First-principles data

Crystal & Symmetry & Functional & Result \\
\hline
TcAl6 & #63 & r²SCAN & elastic constant C44 67.5 GPa; elastic constant C55 61.5 GPa; elastic constant C66 81.6 GPa \\
CsGaO2 & #61 & r²SCAN & atomic volume 17.8 Å3/atom \\
Sc3Ir4Al8 & Fm-3m & r²SCAN & mean Bader basin volume V_Bader of Sc 10.7 Å3; mean Bader basin volume V_Bader of Ir 36.6 Å3; mean Bader basin volume V_Bader of Al 7.1 Å3 \\
Cd2MnSbO6 & C2/m & r2SCAN+U & electron effective mass along b 0.99 m₀; effective electron mass at 9° to the a* axis 26 m₀ \\
ordered Hg0.5Cd0.5S & #31 & GW (G₀W₀@r2SCAN) & theoretical direct gap Eg^dir 1.27 eV; VBM quasiparticle weight Z 0.75; quasi-particle pole strength at the conduction band bottom 0.79; theoretical fundamental gap including spin–orbit effects 1.26 eV; theoretical Eg^dir (with SOC) 1.26 eV \\
Sc3Pt2Au3 & #189 & r²SCAN & elastic constant C11 211 GPa; elastic constant C12 120 GPa; elastic constant C13 96.6 GPa; elastic constant C33 143 GPa; elastic constant C44 51.8 GPa \\
KFeCl3 & C2/m & r2SCAN+U+rVV10 shifted to the HSE06 gap & photon energy at which the direct absorption coefficient reaches 1 μm⁻¹ 3.90 eV; theoretical offset of the absorption onset above the band gap 0.06 eV; photon energy at which the direct absorption coefficient reaches 10 μm⁻¹ 5.45 eV; optical absorption coefficient for vertical transitions at a wavelength of 589 nm 0.00 per μm; photovoltaic efficiency limit of a 0.5 μm film from direct optical transitions 0.1 % \\
NiCu3 & Pmmn & r²SCAN & interband imaginary permittivity ε″ at 0.5 eV 31; interband imaginary permittivity ε″ at 0.75 eV 33; interband imaginary permittivity ε″ at 1 eV 33; interband imaginary permittivity ε″ at 1.25 eV 29; interband imaginary permittivity ε″ at 1.5 eV 24; interband imaginary permittivity ε″ at 2 eV 19 \\
Sr2NiBiN & #123 & r²SCAN & 4d-projected local density of states at the Fermi level per eV per strontium atom 0.10; 3d-projected local density of states at the Fermi level per eV per nickel atom 0.65; 6s-projected local density of states at the Fermi level per eV per bismuth atom 0.011; 6p-projected local density of states at the Fermi level per eV per bismuth atom 0.29; 2p-projected local density of states at the Fermi level per eV per nitrogen atom 0.39 \\
FePt9In2 & #123 & r²SCAN & density of states at the Fermi level 0.65 per eV per atom \\
Y5Pt2Au2 & #64 & r²SCAN & total DOS at the Fermi energy calculated with SOC 0.75 per eV per atom \\
ZrNbZn4 & #216 & r²SCAN & absorption cross section per unit volume of a small sphere in water from 400 to 700 nm 14 μm²/μm³; absorption cross section per unit volume of a small sphere in water from 700 to 1350 nm 4.7 μm²/μm³ \\